Formula & Space group & Case & Method & Remark & Defect formation energy [eV] \\
\hline
Y$_2$IrIn & P4/mmm & neutral Y-on-Ir antisite defect (YIr), 32-atom cell, from the pure elements & r2SCAN-L & doubtful: it includes the strain energy of another functional's geometry & 2.89 \\
LaScPd6 & P4/mmm & neutral Pd vacancy (next to 8 Pd and 4 Sc), 32-atom cell, from the pure elements & HSE06 & doubtful: it includes the strain energy of another functional's geometry & 2.07 \\
La5Ge2Te & Fmmm & neutral Te vacancy, 32-atom cell, from the pure elements & HSE06 & doubtful: it includes the strain energy of another functional's geometry & 4.09 \\
TiMo3S6Se2 & Pm & neutral Ti-on-Mo antisite (site 3 of 3), 24-atom cell, from the pure elements & PET-OMAD-S (machine-learned potential) & doubtful: it includes the strain energy of another functional's geometry & -0.73 \\